First-principles data

amorphous HfO₂ with 6.7×10¹⁴ OH/cm², SiCl4 adsorbed, at a gas pressure of 10 Pa, in a 1.19 nm² simulation cell by transition-state theory on r2SCAN+rVV10 (remark: not checked against measurements; one patch of a glass that a learned potential made) -> log10 of the equilibrium fractional coverage by the intact molecule, ignoring reactions (250 °C) -0.9